Simulation summary

CoGa2O6 (#58) / GGA-PBEsol / formation energy: -1.23 eV/atom
BaCaMnZn2As2O2 (#107) / r²SCAN / formation energy: -1.57 eV/atom
ZrPt2Se4Te2 (#156) / rev-vdW-DF2 / formation energy: -0.62 eV/atom
CaC2 (#139) / PBEsol+D3 (remark: doubtful: it includes the strain energy of another functional's geometry) / formation energy: 0.08 eV/atom; vs experimental value: formation enthalpy = -59.8 kJ/mol (C11, 298 K)
CsCuZnSe2 (#67) / GGA-PBEsol / formation energy: -0.69 eV/atom
Rb2Au6SnGe (#160) / r²SCAN / formation energy: -0.27 eV/atom
Hf6P2As (#189) / GGA-PBEsol / formation energy: -0.90 eV/atom
Mo3Pt12Al (#123) / PET-OMat-S (machine-learned potential) / formation energy: -0.30 eV/atom
stannite Cu2ZnGeSe4 (#121) / r²SCAN / formation energy: -0.44 eV/atom
RhCo3P (#221) / SCAN+rVV10 / formation energy: 0.52 eV/atom
Ti2Nb3Ni5 (P4/mmm) / r²SCAN / formation energy: -0.21 eV/atom
VNi (#141) / RPA@PBEsol (remark: doubtful: it includes the strain energy of another functional's geometry) / formation energy: -0.06 eV/atom
CaCdZnSe3 (#44) / PET-OMAD-S (machine-learned potential) / formation energy: -0.95 eV/atom
Ca2Ag2Bi2Se3S3 (#6) / r²SCAN / formation energy: -0.98 eV/atom
TaAlGe (#63) / DFT-LDA (remark: doubtful: it includes the strain energy of another functional's geometry) / formation energy: -0.24 eV/atom
Ir2Ni (#62) / MACE-MPA-0 (machine-learned potential) / formation energy: 0.04 eV/atom